DFT results

Measurements on NiBe (Pm-3m) find a = 2.608 Å (CsCl type (B2)).
Task: estimate the DFT-r2SCAN result for CsCl-type nickel beryllide (remark: the lattice has imaginary phonons at 295 K in one or more functionals).
Answer: lattice constant a 2.588 Å

Task: estimate the DFT-HSE06 result for ZnO (wurtzite), Cd content 41.7% of cation sites (zero external stress, random alloy modelled by one Zn28Cd20O48 SQS) (remark: not checked against measurements).
Answer: lattice constant a 3.401 Å and lattice constant c 5.427 Å

Q: What does DFT (LDA) give for a zb-Al0.75Sc0.25N supercell with Ca substituted at 12.5% of the cation positions and 4.17% of the N positions emptied to compensate (zero external stress, random alloy modelled by one Al30Sc12Ca6N46 SQS) (remark: not checked against measurements)?
A: The lattice constant a is 4.545 Å.

Q: What does r2SCAN+rVV10 give for the (21-30)-plane 180° domain wall of wz-Al0.917Ga0.083N (IDB* model, kink interval 2½ cells, step mechanism: kink motion, random configurations: 1, sites: 216)?
A: The lattice constant a (of a single domain) is 3.109 Å and the lattice constant c (of a single domain) is 4.993 Å.